Computed values

PBEsol predicts that Ba3SrZn4O8 [Pm] has an average ε∞ of 4.520 and a zero-frequency electronic refractive index (directional average) of 2.126. optB88-vdW gives La6As2PSb3 [C2/m] an average volume per atom of 32.2 Å³/atom. rVV10 predicts that AgAuBr2Cl2 [P-1] (-1.5% biaxial strain in the (001) plane) has an average volume per atom of 25.9 Å³/atom. r2SCAN gives VZrCrRu [P4mm] (remark: doubtful) an average DOS within approximately ±0.2 eV of the Fermi level of 0.703 states/eV per atom, a ⟨vF⟩ of 3.407 10⁵ m/s, a spin polarization ratio near the Fermi energy of -60.72 % and a maximum atom-resolved spin moment of 1.884 Bohr magnetons. HSE06 predicts that RbCsO [F-43m] has a mass per unit volume of 4.534 g cm⁻³, a mean nearest-neighbor separation of 3.032 Å, a unit-cell parameter a of 7.002 Å and a mean Cs-site bond distance (CN = 4) of 3.032 Å. HSE03 gives Ca2Mg2AsSe2Cl [Imm2] an average volume per atom of 23.7 Å³/atom. r²SCAN+D3(BJ)-ATM predicts that SrCaIn4O8 [F-43m] (on the lattice of SrCaSc4O8) (remark: without LO-TO splitting) has a highest Γ-point phonon frequency of 674 cm-1. PBEsol gives In4NPAs2 [P3m1] (+1.5% biaxial strain in the (10-10) plane) an average DOS within approximately ±0.2 eV of the Fermi level of 0.119 states/eV per atom, an energy relative to the unstrained structure of 3.607 meV atom⁻¹ and an average in-plane stress (σxx + σyy)/2 (tensile > 0) of 1.573 GPa. PBEsol gives CaB2C2 [Pnnm] a bulk elastic modulus of 130 GPa. PBEsol predicts that Mo3GaC2 [P63/mmc] has an average DOS within approximately ±0.4 eV of the Fermi level of 0.658 states/eV per atom, an arithmetic mean of the Voigt and Reuss shear moduli of 115.1 GPa, a Young's modulus E in the Hill approximation of 297.4 GPa, an elastic tensor component C11 of 390.3 GPa, an elastic tensor component C12 of 170.7 GPa and an elastic tensor component C13 of 166.6 GPa. HSE06 predicts that Hf4C2SbP [P-6m2] has an average volume per atom of 16.2 Å³/atom. HSE06 predicts that V2NiSi2 [P4/mbm] has an average volume per atom of 12.3 Å³/atom. HSE06 gives MgPd2Al [Fm-3m] (remark: doubtful) a ⟨vF⟩ of 11.33 10⁵ m/s. PET-OMat-S (machine-learned potential) predicts that Si2N2O [Cmc21] (-0.5% uniaxial strain along [001]) has an energy relative to the unstrained structure of 0.294 meV atom⁻¹ and a uniaxial stress (+ tensile, − compressive) of -1.545 GPa. PET-OMat-S (machine-learned potential) gives FeMn4Ge3 [P4/mmm] an elastic tensor component C11 of 67.09 GPa, an elastic tensor component C12 of 72.12 GPa, an elastic tensor component C13 of 62.07 GPa, an elastic tensor component C33 of 191.2 GPa and an elastic tensor component C44 of 12.34 GPa. r2SCAN gives FrCsAt2 [P4/mmm] (-0.8% biaxial strain in the (001) plane) a lowest zone-center optical phonon frequency (negative if imaginary) of 30.37 cm-1, an average ε∞ of 3.476, a zero-frequency electronic refractive index (directional average) of 1.864 and an extraordinary minus ordinary refractive index of 0.001. PBEsol predicts that ScKTe2 [P-3m1] has a formation energy per atom of -1.23 eV/atom. PBEsol+DMFT gives Mo2RhPt [Pmmm] a highest long-lived on-site d-electron moment in the paramagnetic (PM) phase of 0.094 Bohr magnetons, a largest equal-time local magnetic moment of any d shell of 1.772 Bohr magnetons and a mass enhancement factor of 1.123. PBEsol gives CaCd2In [Fm-3m] an average DOS within approximately ±0.2 eV of the Fermi level of 0.349 states/eV per atom, an arithmetic mean of the Voigt and Reuss shear moduli of 13.14 GPa, a Young's modulus E in the Hill approximation of 35.96 GPa, an elastic tensor component C11 of 51.40 GPa, an elastic tensor component C12 of 42.42 GPa and an elastic tensor component C44 of 25.97 GPa. PBEsol predicts that GeSn3O8 [Pmmm] (remark: without LO-TO splitting) has a highest Γ-point phonon frequency of 792 cm-1. PBEsol gives Mg2CdZnO4 [R-3m] (at 15 GPa) (remark: without LO-TO splitting) a highest Γ-point phonon frequency of 657 cm-1. PET-OMat-S (machine-learned potential) gives Ti2MoGa [P4/mmm] a lowest zone-center optical phonon frequency (negative if imaginary) of 161.5 cm-1. RS-DDH gives beta-cristobalite SiO2 [I-42d] (+3% uniaxial strain along [100]) a computed Eg of 10.07 eV. Experimentally, unstrained SiO2 (phase not stated) has a band gap of 9.0 eV (indirect). PBEsol predicts that La2CuAl7 [P4mm] (remark: doubtful: the average over energy may be far from the value at the Fermi level itself, and can even change the other way) has an average DOS within approximately ±0.2 eV of the Fermi level of 0.392 states/eV per atom.